the reaction CH3CH2OH* → CH2CH2OH* + H* on Ir(111) precovered with 1.9 (EtCp) per nm², 1.61 nm² cell; harmonic transition-state theory on r2SCAN+rVV10//rev-vdW-DF2 (remark: the same calculation in rev-vdW-DF2 missed its lab check on clean surfaces' barriers); log10(k_f/s⁻¹) at 200 °C: 4.6; log10(k_f/s⁻¹) at 300 °C: 5.7; log10(k_f/s⁻¹) at 400 °C: 6.5; base-10 logarithm of the per-site reverse rate constant in s⁻¹ at 300 °C and unit coverages: 5.8
the reaction H2O2* → OOH* + H* on Rh(111) precovered with 11.9 O per nm², 1.01 nm² cell; harmonic transition-state theory on r2SCAN+rVV10//rev-vdW-DF2 (remark: the same calculation in rev-vdW-DF2 missed its lab check on clean surfaces' barriers; the slab's lower magnetic state isn't used); log10(k_f/s⁻¹) at 200 °C: 1.8; log10(k_f/s⁻¹) at 300 °C: 3.7; log10(k_f/s⁻¹) at 400 °C: 5.0; base-10 logarithm of the reaction probability per incident gas molecule at 300 °C, if not blocked by the layer: -4.9